Computed values

1. orthorhombic lanthanum lutetium oxide, XPS Lu 4d signal, reference: lutetium, in space group 194: r²SCAN core-level shift (CLS) -1.84 eV, initial-state contribution to the core-level shift -3.73 eV, final-state contribution to the core-level shift 1.89 eV
2. orthorhombic Bi12FeO20 (bismuth iron oxide) (I222, no. 23): HSE06 electronic part of the relative permittivity (ε_el) 5.64, refractive index 2.37, birefringence Δn 0.045, reflectivity below the band gap 0.166, optical polarizability 77.0 Å³ per formula unit
3. orthorhombic Ba2Cu6O13Sr2Y2 (Fmm2, no. 42), T = 300 K: r²SCAN median mean free path (MFP) of heat-conducting phonons 5.3 nm, median group velocity of heat-carrying phonons 2.4 km/s, median phonon lifetime (heat-carrying modes) 3.0 ps
4. Ca2BiVO6 (Cmc21): r²SCAN Fröhlich coupling constant α for holes 7.75, ⟨ħω_LO⟩ 54 meV
5. Al2HfO5 (Cmcm): r²SCAN Al–O nearest-neighbor distance 1.81 Å, Hf–O nearest-neighbor distance 1.99 Å
6. BaSrMnS3 (Pnma): r2SCAN+rVV10 (remark: without LO-TO splitting) highest-frequency Γ mode without LO–TO splitting 323 1/cm
7. hexagonal ScRu6P4 (scandium ruthenium phosphide) (P-6m2, no. 187): r²SCAN superconducting transition temperature for μ* = 0.10 1.6 K, superconducting transition temperature for μ* = 0.16 0.34 K
8. FeB-type hafnium monosilicide: r2SCAN + spin-orbit coupling (remark: The undoped crystal's own electrons and holes change the coefficient by 10 μV/K or more up to 10²¹ per cm³ at 300 K, up to 10²¹ at 600 K and up to 10²¹ at 900 K, and the second set's often at heavier doping and lower temperature too. Those values, of which some even have their sign reversed, hang on the overlap, and on giving electrons and holes the same relaxation time. HSE06 gives these bands no gap) Seebeck tensor component S_aa at room temperature without doping -17 uV/K, Seebeck tensor component S_aa at 600 K without doping -21 uV/K, Seebeck tensor component S_aa at 900 K without doping -19 uV/K, b-axis Seebeck coefficient α_b (undoped, T = 300 K) -17 uV/K, b-axis Seebeck coefficient α_b (undoped, T = 600 K) -23 uV/K, b-axis Seebeck coefficient α_b (undoped, T = 900 K) -24 uV/K
9. tetragonal Sc-Ni-Ag compound Sc2NiAg (P4/mmm, no. 123): r²SCAN a-axis resistivity at room temperature 21 μΩ-cm, c-axis resistivity at room temperature 21 μΩ-cm
10. Ag2CoAlF7 (P-1): HSE06 electronic part of the relative permittivity (ε_el) 2.41, refractive index 1.55, birefringence Δn 0.007, reflectivity below the band gap 0.047, optical polarizability 10.6 Å³ per formula unit
11. hexagonal Zr5Ge3 (zirconium germanide) (P63/mcm, no. 193): r²SCAN orientation-averaged linear CTE (100 K) 5.1 ×10⁻⁶ K⁻¹, orientation-averaged linear CTE (200 K) 7.2 ×10⁻⁶ K⁻¹, orientation-averaged linear CTE (300 K) 7.8 ×10⁻⁶ K⁻¹, orientation-averaged linear CTE (400 K) 8.0 ×10⁻⁶ K⁻¹, orientation-averaged linear CTE (500 K) 8.2 ×10⁻⁶ K⁻¹, orientation-averaged linear CTE (700 K) 8.3 ×10⁻⁶ K⁻¹
12. Rb3ZnH5 (I4/mcm), holes: r2SCAN + spin-orbit coupling Seebeck coefficient S at room temperature and doping concentration 1e+18 cm⁻³ 511 uV/K, Seebeck coefficient S at room temperature and doping concentration 1e+19 cm⁻³ 315 uV/K, Seebeck coefficient S at room temperature and doping concentration 1e+20 cm⁻³ 138 uV/K, Seebeck coefficient S at room temperature and doping concentration 1e+21 cm⁻³ 39 uV/K
13. beta-zirconium oxide phosphate, valence-band holes: r2SCAN + spin-orbit coupling Seebeck coefficient S at T = 900 K and doping concentration 1e+18 cm⁻³ 829 uV/K, Seebeck coefficient S at T = 900 K and doping concentration 1e+19 cm⁻³ 631 uV/K, Seebeck coefficient S at T = 900 K and doping concentration 1e+20 cm⁻³ 433 uV/K, Seebeck coefficient S at T = 900 K and doping concentration 1e+21 cm⁻³ 237 uV/K
14. tetragonal Ag2CdSiTe4 (I-42m, no. 121), conduction electrons: HSE06 + spin-orbit coupling Seebeck coefficient S at T = 600 K and doping concentration 1e+18 cm⁻³ -335 uV/K, Seebeck coefficient S at T = 600 K and doping concentration 1e+19 cm⁻³ -177 uV/K, Seebeck coefficient S at T = 600 K and doping concentration 1e+20 cm⁻³ -109 uV/K
15. tetragonal CuMg2GaSe4 (copper magnesium gallium selenide) (I-42m, no. 121), conduction electrons: r2SCAN + spin-orbit coupling Seebeck coefficient S at T = 900 K and doping concentration 1e+18 cm⁻³ -426 uV/K, Seebeck coefficient S at T = 900 K and doping concentration 1e+19 cm⁻³ -237 uV/K, Seebeck coefficient S at T = 900 K and doping concentration 1e+20 cm⁻³ -114 uV/K
16. orthorhombic Ti-Cu compound TiCu2 (Cmcm, no. 63): r²SCAN 1D u_rms(Ti) at 0 K 0.043 Å, 1D u_rms(Cu) at 0 K 0.043 Å
17. monoclinic ordered GeSe0.5S0.5 (P21/m, no. 11): r²SCAN Fröhlich α for holes 0.70, Frohlich parameter (electron) 0.46
18. trigonal ordered AgGa0.5Al0.5O2 (P-3m1, no. 164): r²SCAN orientationally averaged static dielectric constant ε(0) 10.2, mean polar optical phonon energy 66 meV, average phonon energy 44 meV
19. orthorhombic potassium thiocyanate, conduction electrons: r2SCAN + spin-orbit coupling Seebeck coefficient S at T = 900 K and doping concentration 1e+18 cm⁻³ -728 uV/K, Seebeck coefficient S at T = 900 K and doping concentration 1e+19 cm⁻³ -530 uV/K, Seebeck coefficient S at T = 900 K and doping concentration 1e+20 cm⁻³ -333 uV/K, Seebeck coefficient S at T = 900 K and doping concentration 1e+21 cm⁻³ -145 uV/K
20. orthorhombic SrV6O11 (strontium vanadium oxide) (Cmcm, no. 63): r2SCAN+U (remark: has imaginary modes; without LO-TO splitting) highest-frequency Γ mode without LO–TO splitting 717 1/cm
21. triclinic ordered Cs0.5Li0.5NH2SO3 (P-1, no. 2), valence-band holes: HSE06 + spin-orbit coupling (remark: The holes are so heavy that they may hop rather than move in bands, which the calculation assumes) peak τ-scaled power factor σS²/τ at room temperature 5.0 ×10¹⁰ W/(m K² s), peak τ-scaled power factor σS²/τ at 600 K 5.9 ×10¹⁰ W/(m K² s), peak τ-scaled power factor σS²/τ at 900 K 5.8 ×10¹⁰ W/(m K² s)
22. tetragonal Nb-Cu-Ga compound NbCuGa2 (P4/mmm, no. 123): r²SCAN pressure dependence ∂ν_i/∂P of the highest-frequency vibration 3.3 cm-1/GPa, Grüneisen parameter of the highest-frequency mode 1.94, minimum of −∂ln ω_i/∂ln V over modes with ω_i ≥ 50 cm-1 1.6, bulk modulus 151 GPa
23. trigonal TlPt2Se3 (thallium platinum selenide) (P-3m1, no. 164), T = 600 K: r²SCAN median mean free path (MFP) of heat-conducting phonons 16 nm, median group velocity of heat-carrying phonons 1.5 km/s, median phonon lifetime (heat-carrying modes) 10 ps
24. K(IF5)2(HF2) (I4/mcm): r²SCAN (remark: has imaginary modes) electronic part of the relative permittivity (ε_el) 2.12, refractive index 1.46, birefringence Δn 0.043, reflectivity below the band gap 0.035, optical polarizability 16.6 Å³ per formula unit, max. polar LO freq. 1414 1/cm